Q: What does r2SCAN with a full core hole give for an O atom (neighbours Ga at 1.83 Å (which has 4 O), Ga at 1.92 Å (5 O), Ga at 1.99 Å (3 O); 3.23 Å from the defect) at an O vacancy (charge 0; the missing O was bonded to 3 Ga; nearest metals Ga at 1.6 Å, Ga at 1.6 Å, Ga at 3.0 Å, Ga at 3.1 Å and Ga at 3.8 Å) in amorphous-phase Ga2O3 (remark: such values missed their lab check; a learned potential made the glass)?
A: The oxygen K-edge absorption threshold shift ΔE relative to the same atom in the absence of the defect is -0.54 eV and the shift of the intensity-weighted mean energy of the O K-edge absorption vs. the same atom with the defect absent is -0.01 eV.

Task: estimate the RPBE ΔSCF on r2SCAN+rVV10 geometries result for an F atom (bonded to N; one of 3 alike) of intact adsorbed NF3 on bare C54-TiSi2(001) (coverage 0.64 per nm²) (remark: not checked against measurements; the thin slab distorts; the surface is metastable, as it has a lower form; at best metastable, as a reacted form is lower).
Answer: chemical shift of the fluorine 1s binding energy relative to fluorine bonded to nitrogen in NF3 vapour, corrected by adding the work function of the adsorbate-free surface -4.32 eV

Task: estimate the rev-vdW-DF2 result for CH3C(O)NC adsorbed on Ru(10-15).
Answer: length of the C–O bond in the adsorbed state 1.30 angstrom

Task: estimate the r2SCAN+rVV10 result for the reaction triazole → C2H2N3* + H* (by N-H scission, on the surface's metal atoms; triazole = 1,2,4-triazole) on pristine (100) surface of TiN (supercell area of 1.16 nm²).
Answer: dTS(N–H) of the bond cleaved in the reaction 1.36 angstrom and lower bound on the magnitude of the imaginary vibrational frequency at the transition state 1193 cm⁻¹